ScZrN2 [P4/mmm, #123], -0.5% uniaxial strain parallel to [110] / hybrid DFT (HSE06) / density of states within about 0.2 eV of the Fermi level 0.184 states/eV per atom / mean Fermi velocity 10.50 10⁵ m/s / energy relative to the unstrained cell 0.374 meV/atom / uniaxial stress, positive in tension -2.399 GPa
L12-ordered Au3Cu / DFT (PBEsol) (remark: without LO-TO splitting) / highest zone-center phonon frequency 167 cm-1
Cd5STe4 [R3m, #160], -0.8% uniaxial strain parallel to [1-100] / MN12-SX / calculated band gap 1.01 eV
LuWO4 [P2/c, #13], external pressure of 20 GPa / DFT (PBEsol) / volume 10.6 Å³/atom
Ca2LaGaN [P4/mmm] / DFT (PBEsol) / elastic constant C33 125.3 GPa / elastic constant C44 43.93 GPa / Drude plasma energy (mean over directions) 2.951 eV / Drude plasma energy (in the basal plane) 3.141 eV / Drude plasma energy (along c) 2.528 eV / resistivity times mean free path, ρλ (mean over directions) 18.28 10⁻¹⁶ Ω m²
TiBiSe2 [P-6m2, #187] / DFT (PBEsol) / formation energy -0.82 eV/atom
CaAl2SnO6 [R3, #146] / DFT (r2SCAN) (remark: without LO-TO splitting) / highest zone-center phonon frequency 744 cm-1
MgLi2SiTe4 [I-42m, #121], +1% uniaxial strain parallel to [100] / MACE-MPA-0 (machine-learned potential) / energy relative to the unstrained cell 0.206 meV/atom / uniaxial stress, positive in tension 0.219 GPa